First-principles data

Hg3Mg5S5Se3 [P3m1] by PET-MAD-S 1.6 (machine-learned potential) => C44 15.49 GPa, Poisson's ratio (Voigt–Reuss–Hill average) 0.354, vL (polycrystal) 4.045 km s⁻¹, transverse elastic wave velocity in the polycrystal 1.921 km s⁻¹, Debye temperature derived from elastic moduli 219.2 K
MnGa2S4 [I-4], (001) plane strained biaxially by +3% by r²SCAN => net spin moment 0.71 μB per atom
CsRbCaBrI3 [Imm2] by GGA-PBEsol (remark: doubtful) => hole effective mass (harmonic mean over directions) 1.673 m0
VPd2Au [P4/mmm], -1.5% uniaxial deformation along [100] by r²SCAN (remark: without LO-TO splitting) => top zone-centre optical mode 280 cm⁻¹
RbGaH [R-3m], at the lattice parameters of KGaH by r²SCAN => avg. NN distance at the Rb site (4 neighbors) 2.745 Å
BaSr3O4 [Pm-3m], at 4 GPa by r²SCAN => length of lattice vector a 5.205 Å, density ρ 5.467 g cm⁻³, mean distance to the closest neighbouring atom 2.602 Å, minimum first-shell coordination distance d_min of Sr 2.602 Å, distance from Sr to its farthest first-shell neighbor 2.602 Å, relative volume change -4.066 %
Rh4SiP [R-3m] by r2SCAN+SOC => formation enthalpy -0.80 eV/atom
Ir4P4Te3S [R3], (0001) plane strained biaxially by -3% by HSE => volume per atom 16.8 A^3/atom
cubic SnTe, [001] axis strained by -2.25%, remaining dimensions unchanged by vdW-DF3-opt1 (remark: without LO-TO splitting) => top zone-centre optical mode 48 cm⁻¹; vs experimental value: unstrained SnTe (rock salt, Fm-3m): zone-centre TO phonon = 3.2 meV (4 K)
Ba2N [P4/nmm], at the lattice parameters of Ba2O by optPBE-vdW (remark: without LO-TO splitting) => top zone-centre optical mode 486 cm⁻¹
In2Al3As3Bi2 [Imm2] by GGA-PBEsol => Debye temperature derived from elastic moduli 225.4 K
InAl3Sb2P2 [P3m1] by rMS-RPBEl => formation enthalpy -0.26 eV/atom
Nb5Cr [Cmmm] by SevenNet-l3i5 (machine-learned potential) => min. optical phonon freq. at Γ (imag. as negative) 102.8 cm⁻¹
SrYAgSe3 [Cmcm] by HSE => theoretical bandgap 2.21 eV
RbLiCl2 [P4/nmm] by GGA-PBEsol => min. optical phonon freq. at Γ (imag. as negative) 38.72 cm⁻¹
SiPdGe [P-62m] by r²SCAN => density ρ 6.499 g cm⁻³, mean distance to the closest neighbouring atom 2.460 Å, length of lattice vector a 6.544 Å, unit cell dimension c 4.281 Å, avg. NN distance at the Si site (11 neighbors) 2.986 Å